## hydrogen-passivated Si0.5Ge0.5(100)-2×1 surface with a single H bonded to every dimer atom, etch step (*Si)GeH3 + *Ge-H → *Si + *Ge + GeH4(g) (GeH4 leaving, with a neighbour's H; once the site has reacted with 2 H2), at the Ge that starts bonded to H at 1.53, H at 1.53, H at 1.54 and Si at 2.40 Å, whose 2.40 Å bond breaks, 1.22 nm² cell
rev-vdW-DF2//r²SCAN+rVV10 results
remark: r2SCAN+rVV10 missed its lab check on barriers; one random arrangement of the alloy
E_act: 1.56 eV

## polar orthorhombic (Pca21) HfO2 with Sr on 6.25% of the cation sites and compensating vacancies on 3.12% of the O sites, (001) film at -2% biaxial strain, one quasi-random Hf30Sr2O62 cell, lowest unconstrained path found for polarization reversal in 32 formula units
GGA-PBEsol results
remark: not checked against measurements; the path passes a structure below both polar states
ferroelectric switching barrier: 13.5 meV per formula unit

## antipolar orthorhombic Pbca HfO2 with a holmium cation fraction of 6.25% and a compensating oxygen-vacancy concentration of 1.56% of O sites, stress-free, one quasi-random Hf30Ho2O63 cell
r²SCAN+rVV10 results
remark: not checked against measurements
smallest of the three pseudocubic lattice parameters: 5.023 Å
bpc (apc ≤ bpc ≤ cpc): 5.068 Å
longest pseudocubic lattice parameter: 5.235 Å

## hcp cobalt, complex formed by a monovacancy and substitutional Au, in the lowest form on its migration path
RPBE results
m_loc (solute): 0.1 μB
ΔM_tot (defective minus pristine cell): -2.8 μB

## monoclinic ZrO2 [P21/c], N on O's site next to Ti on Zr's site, charge +2, at a 3-fold site of O, C1 symmetry, local vibrational mode: the only one, mainly a stretch of O-N
HSE06 at r²SCAN's lattice results
remark: its lab check passed, but had no case like this
vibrational frequency in the harmonic approximation: 1077 1/cm

## amorphous 2:1:3 indium-gallium-zinc oxide, O atom (bonded to 4 Zn; 3.65 Å from the defect) at an O vacancy (charge +2; the missing O was bonded to 2 Ga and 2 Zn; nearest metals Ga at 2.1 Å, Zn at 2.2 Å, Zn at 2.4 Å, Ga at 2.4 Å and Zn at 3.2 Å)
r²SCAN results
remark: such values missed their lab check; a learned potential made the glass
nuclear quadrupole coupling constant C_Q of ¹⁷O: 3.79 MHz
ηQ: 0.36

## amorphous In-Ga oxide (In:Ga = 1:2), Ga atom (bonded to 4 O; 3.39 Å from the defect) at interstitial H (charge -1; as H on metal; nearest metals Ga at 1.7 Å, In at 1.9 Å, Ga at 3.0 Å, Ga at 3.3 Å and In at 3.3 Å)
r²SCAN results
remark: not checked against measurements; a learned potential made the glass; usually not the lowest form at this charge; without the cell's charged background, about 0.2 eV higher per unit of positive charge; with the core hole its sign may differ
initial-state Ga 1s core-level shift (CLS) from the mean Ga binding energy in the defect-free film: -0.08 eV
initial-state Ga 1s core-level shift (CLS) from the same atom's binding energy in the pristine structure: -0.18 eV

## SiO2 on (001) silicon, Si atom (bonded to 1 S at 2.05 Å and 3 Si at 2.30 to 2.41 Å; bonded to the added S; 0.7 Å into the Si from the interface) at a Si dangling bond (backed by three Si, a model of the Pb1 centre) with added S (charge -1; at the interface) in a stack
r²SCAN ΔSCF on HSE06 geometries results
remark: atoms' shifts narrowly missed their lab check; one small model of the interface; the frozen core made Si's shifts 12% too large in test molecules
Si 2p binding energy shift with respect to the average in the interior of defect-free silicon: -0.43 eV

## Br-for-OH exchanged AlN(10-10) at 2.2 per nm², with one OH on each top Al and one H on each top N before the exchange, 0.93 nm² cell
r²SCAN+rVV10 results
remark: the starting surface has a lower form
change in vacuum level on surface modification, aligned to the potential in the slab interior: 0.65 eV

## a regular Si-O bond near the interface of HfO2/SiO2 on Si(110), 1.0 Å into the amorphous SiO2 from interface 1, the upper (110) face of Si against SiO2, total charge 0, reaction: among the atoms of Si-O + H2, a step that breaks H-H and forms O-H and Si-H
r²SCAN+rVV10 results
remark: one path at one site in one model; may include a change elsewhere in the stack; not checked against measurements
final-state energy relative to the isolated neutral site and gas-phase H2: 1.73 eV

## amorphous Ga-Zn mixed oxide with a molar Ga-to-Zn ratio of 5:1, Ga atom (neighbours O at 1.81, 1.82 and 1.84 Å; H at 1.59 Å; nearest metal Ga at 3.04 Å; 1.59 Å from the defect) at an O vacancy holding two H (charge 0; as two H on metals; the missing O was bonded to 3 Ga; nearest metals Ga at 1.7 Å, Ga at 1.9 Å, Ga at 2.0 Å, Ga at 3.2 Å and Zn at 3.2 Å)
HSE06 on r²SCAN geometries results
remark: such values missed their lab check; a learned potential made the glass; includes a lasting rearrangement of the glass
⁷¹Ga quadrupole coupling constant (C_Q): 13.3 MHz
ηQ: 0.79

## diffusion of the interstitial H along the Σ13 (510)[001] symmetric tilt grain boundary in diamond-cubic Si, charge 0
r²SCAN results
remark: not checked against measurements; a filled level lies in the conduction band, so the defect's own charge may not be the cell's
lowest-direction migration energy relative to bulk: 0.26 eV
migration barrier in the easiest direction minus the bulk's, plus the segregation energy: -0.48 eV

## diffusion of the pair of substitutional F and a vacancy on N sites in bulk WC-type TaN
RPBE results
remark: not checked against measurements
migration barrier Em: 3.42 eV

## initially bare Si-Co-Si-trilayer-terminated CoSi2(111) after adsorption of 12.8 O per nm², reaction H2O(g) → O(surface) + H2(g), 1.10 nm² cell
rev-vdW-DF2//r²SCAN+rVV10 results
remark: not checked against measurements; a rebuilt layer, which a real surface needn't reach
mean differential reaction energy over the range from zero to this coverage: -1.51 eV

## amorphous Ga-Zn oxide (Ga:Zn = 1:2), Zn atom (bonded to 4 O; 3.52 Å from the defect) at interstitial H (charge +1; as a hydroxyl; nearest metals Ga at 2.5 Å, Zn at 2.5 Å, Zn at 2.8 Å, Ga at 3.0 Å and Zn at 3.3 Å)
r²SCAN results
remark: such values missed their lab check; a learned potential made the glass; includes a lasting rearrangement of the glass
⁶⁷Zn C_Q: 33.4 MHz
ηQ: 0.19

## titanium monosilicide (TiSi) [Pnma, #62], randomly distributed substitutional Ti on Si sites, 12.0 per 100 lattice sites, or 24% of the Si sites, begun with parallel moments, atoms at rest, averaged over directions, two spin channels in parallel
PBEsol + Kubo-Greenwood results
remark: spin mixing could raise it; may be somewhat high, as the method gives the perfect crystal a resistivity too; the host has few or slow carriers, so it may be off severalfold; the lattice partly rebuilt itself on relaxing; a cell changed shape, which a film might not allow; relaxed without spin
ρ_res: 180 μΩ-cm
ratio of residual resistivity ρ0 to defect content: 15 μΩ cm per % of sites

## adsorbate-free Rh (111) facet, surface Rh atom (bonded to 9 Rh, and to C of the adsorbate; 0.1 Å above the adsorbate-free surface's top heavy atom; one of 2 alike) beside reacted Cr(CO)6 (split into C4CrO4 (on Rh) and 2 × CO (on Rh)), coverage 1.01 per nm²
PBEsol ΔSCF on r²SCAN+rVV10 geometries results
remark: its lab check passed, but had no case like this; other products may be lower
binding energy of the Rh 3d5/2 photoemission line (zero at the Fermi level, calibrated using one measured line): 306.84 eV
ΔBE(Rh 3d5/2) vs. the substrate peak: -0.38 eV

## anatase-phase TiO2 in which 2 Zn and 4 Sb replace Ti atoms in a cell of 12 formula units, lowest arrangement found, stress-free, space group Cc, the ideal anatase cell's axes a ≤ b
r²SCAN+rVV10 results
remark: not checked against measurements; includes local shifts around the defects
average a-axis polar displacement of titanium atoms: 0.000 Å
average Ti polar off-centering along b: 0.002 Å
mean polar displacement Δ_Ti along c: 0.015 Å
P_ionic from formal oxidation states: 2.1 μC/cm²

## H3PO4-induced splitting of MoO2(OH)-OMoO2OH (MoO3 model cluster) at its Mo–O bond under aqueous conditions, 1 further explicit water, etchant at 1 mol/L, a path on which the metal first binds the new group
ωB97M-V/SMD//B3LYP-D4 results
remark: this method missed its lab check; the metal has fewer neighbors than in many solids, so may react far more easily than its film; the metal may hold too few waters; ωB97M-V's barriers on metals are below measured ones; forms with a further bridge, which can be much lower, were left out
gas-phase electronic contribution to ΔG‡ at 25 °C: 32.5 kJ mol⁻¹
solvation contribution to the Gibbs free energy of activation (implicit solvent, 25 °C): 29.8 kJ mol⁻¹
vibrational zero-point term in the activation Gibbs energy at T = 25 °C: -20.4 kJ mol⁻¹
thermal enthalpy term in the activation free energy at 25 °C: 0.0 kJ mol⁻¹
−TΔS‡ at 25 °C: -1.5 kJ mol⁻¹

## an N vacancy with added O near the interface of Si2N2O on Si(001), 0.2 Å into the Si from interface 1
TASK results
remark: one site in one model; one charge is only metastable; includes a wider rearrangement of the stack; the same calculation in HSE06 missed its lab check
thermodynamic charge-state transition energy (0/-1) from the top of the silicon valence band: 1.01 eV

## Hf on Si's site near the interface of SiO2 on the polar faces of 4H-SiC, 2.5 Å into the amorphous SiO2 from interface 2, the C face, (000-1), of 4H-SiC against SiO2, at a site bonded to 1 C + 3 O
TASK results
remark: one site in one model; shallow levels aren't counted; includes a wider rearrangement of the stack; its rebonding leaves an atom further out short of a bond
thermodynamically stable charge state with EF at the 4H-SiC valence band maximum: 1 e
stable charge state at the CBM of 4H-SiC: -2 e

## niobium impurity at the CSL Σ5 (210)[001] symmetric tilt boundary in fcc copper, one solute atom per 0.86 nm²
r²SCAN results
remark: this method missed its lab check
solute segregation energy to the lowest-energy site from a substitutional site in bulk Cu (negative if bound): -0.67 eV

## gaseous Al(tBu), name: (tert-butyl)aluminium
G0W0@ωB97X-D3(BJ)//ωB97X-D3(BJ) results
binding energy of occupied level 1, counted from the highest, with levels of like energy grouped: 7.4 eV

## anatase titanium dioxide, complex formed by N incorporated on the O sublattice and Al incorporated on the Ti sublattice, charge +1, spin 1/2, about Cs symmetry, nucleus: Ti with 6 O at 1.82 to 2.16 Å, 3.13 Å from the atom with the most spin
HSE results
⁴⁷Ti isotropic hyperfine coupling constant: 1.14 MHz
axial component of the ⁴⁷Ti hyperfine tensor, (A∥ − a_iso)/2: 0.11 MHz
⁴⁷Ti quadrupolar coupling constant: 29.2 MHz
quadrupolar asymmetry parameter ηQ: 0.30
spin density integrated over the atom's Voronoi cell: 0.001 electrons
site-projected net spin of p character (PAW sphere): -0.001 electrons